Crystal; System; Theory; Remark; Mean length of the O-Si bonds to the surface [Å]; Mean Bader charge of a molecule's largest adsorbed fragment [e]; Change in the cell's dipole moment from the uninhibited surface (positive if its positive end points outward) [e Å]
a-SiO2 with an OH site density of 4.1 sites/nm²; inhibitor layer of benzoic acid (bound by PhCOOH + OH* → C7H5O2* + H2O), 1.45 nm² cell, 0.7 molecules per nm²; r2SCAN+rVV10; "one patch of a glass that a learned potential made; the slab has a lower form"; 1.66; -0.80; -0.09